Computed values

Crystal	Symmetry	Case	Method	Surface energy [J/m2]
Pd$_3$AuBi$_2$Sb$_6$	R$\bar{3}$, no. 148	(0001) facet, 3.7 Å thick film	PET-OMat-S (machine-learned potential)	0.36